Task: estimate the DFT-PBEsol result for ordered Hf1.5Zr0.5Rh (P4/mmm, No. 123).
Answer: enthalpy of formation -0.58 eV per atom

Q: What does DFT-r2SCAN give for FePdNi2Pt (P1, No. 1)?
A: The enthalpy of formation is -0.14 eV per atom.

Task: estimate the vdW-DF3-opt1 result for LaY2ScIn4 (R-3m, No. 166) (remark: doubtful: it includes the strain energy of another functional's geometry).
Answer: enthalpy of formation -0.48 eV per atom

Task: estimate the DFT-HSE06 result for PdNb2S2Se4 (C2/m, No. 12) (remark: doubtful: it includes the strain energy of another functional's geometry).
Answer: enthalpy of formation -0.87 eV per atom

Task: estimate the GAM result for CuAgIn12Bi2 (I4/mmm, No. 139).
Answer: enthalpy of formation 0.05 eV per atom

Q: What does DFT-r2SCAN give for Zr3NiSi3 (C2/m, No. 12)?
A: The enthalpy of formation is -0.98 eV per atom.

Task: estimate the DFT-PBEsol result for KTlCu2Cl4 (I222).
Answer: enthalpy of formation -0.95 eV per atom

Q: What does DFT-r2SCAN give for CaPd2Sn (Pmmn, No. 59)?
A: The enthalpy of formation is -0.75 eV per atom.

Q: What does r2SCAN-L give for YbAu3 (Pmmn, No. 59) (remark: doubtful: it includes the strain energy of another functional's geometry)?
A: The enthalpy of formation is -0.74 eV per atom.

Task: estimate the optB88-vdW result for ordered Au2Sn0.5Si0.25Ge0.25Sb (C2/m, No. 12) (remark: doubtful: it includes the strain energy of another functional's geometry).
Answer: enthalpy of formation 0.09 eV per atom

Q: What does vdW-DF give for CaLaInGa (F-43m, No. 216) (remark: doubtful: it includes the strain energy of another functional's geometry)?
A: The enthalpy of formation is -0.51 eV per atom.

Q: What does r2SCAN+rVV10 give for SrScAgTe2Se (Cmc21, No. 36) (remark: doubtful: it includes the strain energy of another functional's geometry)?
A: The enthalpy of formation is -1.38 eV per atom.

Task: estimate the PET-OMAD-S (machine-learned potential) result for Sn6Te3Se2 (C2/m, No. 12).
Answer: enthalpy of formation -0.25 eV per atom

Q: What does DFT-HSE06 give for Nb7Mo (I4/mmm, No. 139) (remark: doubtful: it includes the strain energy of another functional's geometry)?
A: The enthalpy of formation is -0.02 eV per atom.

Q: What does optB88-vdW give for In2Ga2BAs5 (I-4m2, No. 119) (remark: doubtful: it includes the strain energy of another functional's geometry)?
A: The enthalpy of formation is -0.04 eV per atom.

Q: What does MACE-MPA-0 (machine-learned potential) give for ordered Ta0.75Nb0.25P2 (P1, No. 1)?
A: The enthalpy of formation is -0.64 eV per atom.

Task: estimate the DFT-PBEsol result for PtGeTe (Pca21, No. 29).
Answer: enthalpy of formation -0.50 eV per atom

Task: estimate the DFT-PBEsol result for Ca2ScO3 (Immm, No. 71).
Answer: enthalpy of formation -3.00 eV per atom

Task: estimate the TM result for NaLiCa2In2F12 (P3) (remark: doubtful: it includes the strain energy of another functional's geometry).
Answer: enthalpy of formation -3.18 eV per atom

Q: What does r2SCAN+D3(BJ) give for ordered Al0.25In0.75Se (Cm, No. 8)?
A: The enthalpy of formation is -0.70 eV per atom.

Q: What does MACE-MPA-0 (machine-learned potential) give for ordered Nb3Mo3PbSi0.5Ge0.5 (R3, No. 146)?
A: The enthalpy of formation is -0.04 eV per atom.

Task: estimate the MACE-MPA-0 (machine-learned potential) result for TiFeCoSn (F-43m, No. 216).
Answer: enthalpy of formation -0.32 eV per atom

Q: What does BEEF-vdW give for ScAgGa (Immm, No. 71) (remark: doubtful: it includes the strain energy of another functional's geometry)?
A: The enthalpy of formation is -0.35 eV per atom.

Task: estimate the DFT-r2SCAN result for ordered Hg0.5Zn0.5Se0.5Te0.5 (Pmn21, No. 31).
Answer: enthalpy of formation -0.45 eV per atom